compound, symmetry, functional, result
Co2YBP, #107, r2SCAN, absorptive part of the interband relative permittivity at 0.5 eV 28; absorptive part of the interband relative permittivity at 0.75 eV 26; absorptive part of the interband relative permittivity at 1 eV 30; absorptive part of the interband relative permittivity at 1.25 eV 23; absorptive part of the interband relative permittivity at 1.5 eV 18; absorptive part of the interband relative permittivity at 2 eV 19
AgCu3, #129, r2SCAN, absorptive part of the interband relative permittivity at 0.5 eV 18; absorptive part of the interband relative permittivity at 0.75 eV 15; absorptive part of the interband relative permittivity at 1 eV 5.6; absorptive part of the interband relative permittivity at 1.25 eV 2.5; absorptive part of the interband relative permittivity at 1.5 eV 1.6; absorptive part of the interband relative permittivity at 2 eV 6.0
ThCr2Si2-type Ir2TbSi2, -, r2SCAN, absorptive part of the interband relative permittivity at 0.5 eV 22; absorptive part of the interband relative permittivity at 0.75 eV 24; absorptive part of the interband relative permittivity at 1 eV 24; absorptive part of the interband relative permittivity at 1.25 eV 27; absorptive part of the interband relative permittivity at 1.5 eV 17; absorptive part of the interband relative permittivity at 2 eV 15
LaAuGa3, I-4m2, r2SCAN, absorptive part of the interband relative permittivity at 3 eV 15; absorptive part of the interband relative permittivity at 5 eV 7.8